Calculated properties

cuprite-type Ag2O (Pn-3m) | rev-vdW-DF2 (remark: doubtful: the gap is so narrow that the bands may be crossed or inverted) | calculated min. direct gap: 0.030 eV [experiment: band gap 1.2 eV (300 K)]
CsCNS (No. 62), sheared by +3.6% between the [010] and [001] axes | PW91 | calculated min. direct gap: 4.213 eV
CaMgNH (No. 119), same cell size and shape as CaMgNF | HSE06@PBE | calculated min. direct gap: 3.081 eV
BaSrZr2O6 (barium strontium zirconium oxide) (No. 225) | PBE0@PBE | calculated min. direct gap: 5.855 eV